{"formula": "C14H12F12I2N2", "sg": "P-1, #2", "xc": "SCAN+rVV10", "computed bandgap [eV]": 4.21}
{"formula": "LiBSe2", "sg": "I-42d", "xc": "r2SCAN", "V/N [Å^3/atom]": 17.7}
{"formula": "CSe2", "sg": "P4_2/mnm, #136", "xc": "evGW0@r2SCAN", "computed bandgap [eV]": 4.76}
{"formula": "PdNi4", "sg": "C2/m, #12", "xc": "SevenNet-l3i5 (machine-learned potential)", "polycrystalline shear modulus in the Voigt-Reuss-Hill approximation [GPa]": 59.77, "Young's modulus (Voigt–Reuss–Hill average) [GPa]": 162.3, "Poisson's ratio from the Hill-averaged bulk and shear moduli": 0.358, "longitudinal sound velocity vl (polycrystalline) [km s⁻¹]": 5.323, "aggregate shear-wave velocity VS [km s⁻¹]": 2.504, "θD^el [K]": 367.6}
{"formula": "Li2NiBr5", "sg": "Cm, #8", "xc": "r2SCANh", "max. atomic spin moment ms [Bohr magnetons]": 0.940}
{"formula": "UIr2Ge2", "sg": "I4/mmm, #139", "case": "+3% (001) biaxial strain, out-of-plane dimension fixed", "xc": "PBEsol+SOC", "remark": "not the ground state; doubtful", "N(E) within ~0.2 eV of EF [states/eV per atom]": 1.499, "max. atomic spin moment ms [Bohr magnetons]": 1.624, "highest atom-resolved orbital moment mL in absolute value [Bohr magnetons]": 2.764}
{"formula": "C20H18", "sg": "C2", "case": "+3.6% biaxial strain in the (001) plane", "xc": "HSE06+D3", "longest center-to-vertex distance in the C coordination polyhedron [Å]": 1.507, "out-of-plane strain ε⊥ for the (001) orientation [%]": -4.749}
{"formula": "MnFe8Ni3", "sg": "Pmmm, #47", "case": "pressurized to 10 GPa", "xc": "WC", "magnetic moment [Bohr magnetons per atom]": 2.08}
{"formula": "AgGaS2", "sg": "R-3m, #166", "case": "applied [11-20]–[1-100] shear of +0.75%", "xc": "HISS", "computed direct gap Eg,dir [eV]": 2.793, "measured": "unstrained AgGaS2 (chalcopyrite, I-42d): band gap 2.55 eV"}
{"formula": "K2MnF5", "sg": "P4/mmm, #123", "xc": "PBEsol", "remark": "not the ground state", "max. atomic spin moment ms [Bohr magnetons]": 3.644}
{"formula": "FrKNaSb", "sg": "P-3m1, #164", "xc": "HSE06", "ΔEf [eV atom⁻¹]": -0.46}
{"formula": "Ti4AlPbC2", "sg": "P-6m2, #187", "xc": "PBEsol", "ΔEf [eV atom⁻¹]": -0.71}